We ran LAK on r2SCAN geometries on SnO2 (P42/mnm) doped on the Sn site at an atomic ratio Hf/(Hf + Sn) = 3.12% (8.6×10²⁰ cm⁻³) (non-SOC calculation, ordered array of neutral impurities, host at its undoped r2SCAN lattice constants) (remark: not checked against measurements) and found that its mean energy Ed − Ev of the Hf-derived d level within the conduction band is 5.19 eV, its lower edge of the Hf d level in the conduction band relative to the VBM is 5.01 eV, its top of the Hf d states in the conduction band, measured from the valence band maximum is 5.49 eV, its filling fraction of the Hf d band within the conduction band is 0.0 % and its Hf-projected weight of the Hf d resonance in the conduction band is 37 %.